Calculated properties

DFT-r2SCAN run on HfCoSi (Pnma) finished: average volume per atom = 14.2 Å³ per atom
DFT-HSE06 run on CdZn7Te8 (P3m1), In substituting for Zn (site 5 of 7), 1 in 21 (remark: doubtful) finished: net magnetic moment of the simulation cell (spin only) = 1 Bohr magnetons
PET-OMat-S (machine-learned potential) run on Ti2Nb2C3(001) surface (No. 12), t_film = 5.3 Å finished: surface formation energy = 2.10 J m⁻²
r²SCAN+rVV10 run on Rb2ScAgF6 (No. 148), neutral antisite scandium on the silver sublattice (ScAg), supercell size: 40 atoms (remark: doubtful: the moment doesn't fit the electron count, so bands are partly filled on this k-mesh) finished: net magnetic moment of the simulation cell (spin only) = 1.403 Bohr magnetons, largest on-site spin moment = 0.639 Bohr magnetons
DFT-PBEsol run on Ca2LaZn2Ga2(11-20) surface (No. 166), t_film = 6.6 Å finished: surface formation energy = 1.03 J m⁻²
DFT-PBEsol run on BaGaAlS4 (P4/nbm), neutral Ga interstitial, 28-atom cell (remark: doubtful: the moment doesn't fit the electron count, so bands are partly filled on this k-mesh) finished: net magnetic moment of the simulation cell (spin only) = 0.595 Bohr magnetons, largest on-site spin moment = 0.087 Bohr magnetons
r²SCAN+SOC run on Ti12PtIn3 (No. 123), neutral titanium-site vacancy (VTi) (site 2 of 5), supercell size: 32 atoms finished: DOS within ~0.4 eV of E_F = 1.216 states/eV per atom
r²SCAN+D3(BJ) run on Pt3GaO8 (R-3m), neutral Ga interstitial, 24-atom cell finished: DOS within ~0.4 eV of E_F = 0.339 states/eV per atom
LAK run on ilmenite cadmium metastannate (No. 148), zirconium substituting for tin (ZrSn), x_Zr = 25% finished: computed largest eigenvalue gap in the neighborhood of the Fermi level = 2.272 eV, computed E_gap (HOMO-LUMO) = 2.272 eV [experiment: undoped CdSnO3 (ilmenite, R-3): band gap 3.07 eV]
OFR2 run on NbWS2Se2 (No. 8) finished: DOS within ~0.4 eV of E_F = 0.425 states/eV per atom
DFT-HSE06 run on MgV2P2O10 (No. 12), neutral oxygen-site vacancy (v_O) (site 1 of 4), supercell size: 30 atoms finished: computed E_gap (HOMO-LUMO) = 0.462 eV, net magnetic moment of the simulation cell (spin only) = 6 Bohr magnetons, largest on-site spin moment = 2.186 Bohr magnetons
DFT-r2SCAN run on LaB2C (No. 166) finished: average volume per atom = 12.9 Å³ per atom